First-principles data

Compound	Space group	Theory	L* (CIELAB colour)	CIELAB a* (+ red, − green)	Yellowness (b*)	CIELAB chroma C*
tetragonal Ga₄Nb₂Y	I4/mmm, #139	r2SCAN meta-GGA	74	-1	0.00	1
tetragonal Pd₃IrCa₂Si₄	P4̄m2, #115	r2SCAN meta-GGA	82	-4	10	11
hexagonal Bi₂CoZr₆	P6̄2m, #189	r2SCAN meta-GGA	76	1	5	5
Sc2WRh5B2	P4/mbm	r2SCAN meta-GGA	73	1	-4	4